{"compound": "Zr2Fe2Co15", "space_group": "R-3m", "method": "r2SCAN meta-GGA", "Wulff shape elongation": 1.03, "flatness of the crystal's equilibrium form": 1, "percentage of total facet area from the dominant form in the equilibrium morphology [%]": 20, "mean surface energy of the equilibrium morphology [J m-2]": 2.39, "energy of formation of a 5 nm nanocrystal [eV/atom]": 0.132, "sphericity (Wulff construction)": 0.97}